Computed values

| Formula | Symmetry | System | experiment | Functional | Remark | Result |
|---|---|---|---|---|---|---|
| Pt5RhAg3 | Fmm2, orthorhombic | - | - | GGA-PBEsol | - | compression modulus 217 GPa |
| RhCaGeSi2 | I4mm, tetragonal | neutral germanium vacancy, 25-atom simulation cell, with respect to the elemental phases | - | LAK | doubtful: it includes the strain energy of another functional's geometry | energy of formation 1.36 eV |
| TaPt2S2Se4 | Cm | neutral Pt vacancy (next to 1 S and 5 Se), 27-atom cell | - | optB88-vdW | - | electronic density of states near the Fermi level (within about 0.4 eV) 0.345 states/eV per atom |
| Co2IrTi3 | P-3m1, trigonal | (10-10) surface plane, 11.0 Å thick layer | - | vdW-DF-cx | doubtful: it includes the strain energy of another functional's geometry | surface formation energy 2.58 J/m2 |
| platinum dinitride | Pa-3, cubic | (0 0 1) surface plane, 4.8 Å thick layer | - | r²SCAN | - | mean nearest-neighbor separation 1.511 Å; minimum atomic pair distance r_min 1.257 Å |
| SnIr | P-3m1, trigonal | yttrium substituting for iridium, 1 out of 18 | - | r²SCAN+D3(BJ)-ATM | - | electronic density of states near the Fermi level (within about 0.4 eV) 0.402 states/eV per atom |
| Bi2AuPd3Sb6 | R-3, rhombohedral | - | - | HSE | - | calculated band-gap energy 0.00 eV |
| Sr3Li4Si2N6 | C2/m, monoclinic | neutral lithium vacancy, supercell of 45 atoms | - | r²SCAN | - | calculated maximum gap around the Fermi energy 2.773 eV; calculated highest occupied to lowest unoccupied eigenvalue gap 0.000 eV |
| Si7C5Ge2 | I-4m2, tetragonal | - | - | v2-sregTM | - | electronic density of states near the Fermi level (within about 0.4 eV) 0.183 states/eV per atom |
| Cu4Zr3Sc | P4/mmm, tetragonal | (1 1 0) surface plane, 9.1 Å thick layer | - | r²SCAN+SOC | - | vacuum work function 3.65 eV |
| MgZn4 | C2/m | In substituting for Zn (site 1 of 2), 1 in 24 | - | r²SCAN | doubtful | substitution energy 0.17 eV |
| γ-trisilicon tetranitride | - | - | Si3N4 (amorphous): electron mass 0.5 m_e (film, approximate value) | HSE | - | effective mass of electrons 0.37 m_e |
| ScLaP | I4/mmm, tetragonal | - | - | GGA-PBEsol | - | electronic density of states near the Fermi level (within about 0.4 eV) 1.213 states/eV per atom; Hill shear modulus 29.97 GPa; E_Hill 79.23 GPa; c11 113.6 GPa; c12 49.00 GPa; c13 55.45 GPa |
| Al3Fe8Sc | P3m1, trigonal | neutral scandium on the aluminum site (next to 3 Al, 12 Fe and 1 Sc), supercell of 36 atoms | - | r²SCAN | - | average displacement of first-nearest-neighbor atoms away from the defect site 0.029 Å; maximum atomic displacement in the host lattice 0.037 Å |
| AlCoIrHf | F-43m, cubic | (1 1 0) surface plane, 6.5 Å thick layer | - | HSE | doubtful | vacuum work function 4.22 eV |
| bismuth oxysulphide | Pnnm, orthorhombic | (1 0 0) surface plane, 3.8 Å thick layer | - | PET-OMat-S (machine-learned potential) | - | surface formation energy 0.28 J/m2 |